Relaxed structures from a DFT study of the aqueous oxidation of the Si-Ge bond of Si(OH)-Ge at a corner of a ten-atom cage cut from silicon and capped with H, as on a (111) face, with Si elsewhere (a cluster model of SiGe) by H2O2; 3 further explicit waters, multistep oxidation

They can include metastable forms and fragments. Learned potentials proposed many of the starting structures.

The reactants' complex (1 Ge, 24 H, 6 O and 9 Si atoms, singlet), relaxed in B3LYP-D4 in a continuum of water:
40
pbc="F F F"
O 1.524 -2.149 0.455
Si 0.985 -0.567 0.326
Si 2.757 0.927 -0.09
Si 1.963 3.139 -0.153
Si 0.937 3.671 1.89
Si -0.837 2.187 2.289
Si -2.426 2.347 0.568
Si -1.417 1.929 -1.508
Si 0.37 3.406 -1.857
Ge -0.558 -0.308 -1.498
Si 0.023 0.005 2.389
O -0.231 -3.991 1.361
O -1.225 -4.037 0.321
O -3.031 -2.168 1.029
O -0.221 -4.009 -2.264
O 2.35 -3.267 -1.794
H 0.426 -3.324 1.019
H 3.793 0.807 0.974
H 3.405 0.593 -1.391
H 3.108 4.066 -0.393
H 1.924 3.577 3.001
H 0.43 5.071 1.844
H -1.482 2.516 3.594
H -3.04 3.704 0.583
H -3.511 1.352 0.803
H -2.424 2.083 -2.597
H -0.112 4.816 -1.86
H 0.99 3.133 -3.184
H 0.183 -0.579 -2.829
H -1.728 -1.312 -1.413
H 1.078 -0.06 3.441
H -1.049 -0.954 2.766
H 2.627 -2.604 -2.444
H -1.876 -3.329 0.588
H -2.816 -1.327 0.593
H -2.975 -1.97 1.977
H -0.589 -3.977 -1.35
H -0.679 -3.297 -2.737
H 1.914 -2.555 -0.376
H 1.439 -3.545 -2.074

The products' complex (1 Ge, 24 H, 6 O and 9 Si atoms, singlet), relaxed in B3LYP-D4 in a continuum of water:
40
pbc="F F F"
O 0.129 2.158 1.736
Si 0.411 1.1 0.489
Si 0.408 2.123 -1.624
Si 0.9 0.437 -3.183
Si 3.104 -0.276 -2.8
Si 3.251 -1.336 -0.71
Si 2.01 -3.321 -0.864
Si -0.253 -2.835 -1.234
Si -0.592 -1.381 -3.053
Ge -1.127 -1.756 0.717
Si 2.478 0.083 0.997
O -0.834 0.026 0.374
O -0.836 0.804 3.987
O -3.426 0.231 3.246
O -3.31 1.362 0.721
O -2.028 3.677 1.355
H -0.444 1.297 3.23
H 1.426 3.204 -1.741
H -0.933 2.709 -1.903
H 0.8 0.983 -4.568
H 3.531 -1.233 -3.859
H 4.016 0.9 -2.851
H 4.674 -1.687 -0.431
H 2.541 -4.133 -1.994
H 2.136 -4.124 0.383
H -1.022 -4.093 -1.457
H -0.436 -2.181 -4.301
H -1.995 -0.882 -3.013
H -0.389 -2.048 2.039
H -2.651 -1.84 0.898
H 2.403 -0.661 2.286
H 3.474 1.18 1.161
H -0.307 -0.006 4.053
H -3.456 0.986 1.622
H -3.465 -0.722 3.074
H -0.626 2.805 1.61
H -2.6 2.914 1.076
H -2.506 0.887 0.423
H -2.492 0.396 3.532
H -1.966 4.251 0.576

An intermediate (1 Ge, 24 H, 6 O and 9 Si atoms, singlet), relaxed in B3LYP-D4 in a continuum of water:
40
pbc="F F F"
O 0.066 -0.039 -2.799
Si -0.36 -0.167 -1.132
Si -2.656 -0.173 -0.619
Si -3.13 0.589 1.557
Si -1.668 -0.418 3.089
Si 0.53 0.29 2.682
Si 0.641 2.628 2.82
Si -0.733 3.501 1.139
Si -2.932 2.922 1.694
Ge -0.147 2.394 -0.916
Si 1.241 -0.488 0.578
O -0.266 -2.025 -1.409
O -1.057 -2.467 -2.557
O 2.552 -0.959 -3.469
O 1.916 -3.065 -2.163
O 3.631 -3.729 -0.335
H -0.114 0.814 -3.223
H -3.372 0.726 -1.573
H -3.293 -1.517 -0.749
H -4.53 0.19 1.895
H -1.752 -1.902 2.97
H -2.063 -0.062 4.483
H 1.43 -0.315 3.71
H 0.221 3.075 4.179
H 2.055 3.062 2.628
H -0.596 4.989 1.091
H -3.295 3.385 3.064
H -3.898 3.549 0.746
H -0.98 3.145 -2.01
H 1.309 2.893 -1.209
H 2.482 0.25 0.197
H 1.652 -1.908 0.785
H -0.785 -1.814 -3.235
H 1.04 -2.683 -1.753
H 3.226 -0.412 -3.034
H 1.688 -0.514 -3.275
H 2.301 -2.273 -2.692
H 2.567 -3.32 -1.424
H 3.321 -3.461 0.546
H 3.755 -4.69 -0.278

An intermediate (1 Ge, 24 H, 6 O and 9 Si atoms, singlet), relaxed in B3LYP-D4 in a continuum of water:
40
pbc="F F F"
O -0.032 2.124 1.258
Si -0.622 0.396 0.499
Si -1.004 1.471 -1.564
Si 0.218 0.518 -3.333
Si 2.449 0.182 -2.692
Si 2.558 -1.391 -0.955
Si 1.543 -3.394 -1.631
Si -0.708 -2.943 -2.094
Si -0.745 -1.527 -3.958
Ge -1.672 -1.795 -0.206
Si 1.494 -0.532 0.957
O -1.899 0.251 1.662
O -2.069 1.224 2.752
O 1.012 2.094 3.678
O -0.414 -0.109 4.514
O -1.871 4.045 1.207
H 0.373 2.121 2.182
H -0.705 2.933 -1.543
H -2.454 1.339 -1.894
H 0.179 1.465 -4.487
H 3.243 -0.296 -3.859
H 3.047 1.472 -2.243
H 3.99 -1.642 -0.614
H 2.249 -3.945 -2.823
H 1.667 -4.397 -0.535
H -1.42 -4.217 -2.416
H 0.003 -2.115 -5.106
H -2.144 -1.287 -4.413
H -1.662 -2.856 0.937
H -3.183 -1.654 -0.568
H 1.303 -1.649 1.929
H 2.439 0.43 1.595
H -1.569 0.771 3.474
H -0.129 -0.965 4.154
H 1.968 1.934 3.641
H -0.72 2.852 1.252
H -1.96 4.428 0.32
H -0.634 -0.279 5.444
H 0.626 1.281 4.078
H -2.742 3.662 1.4
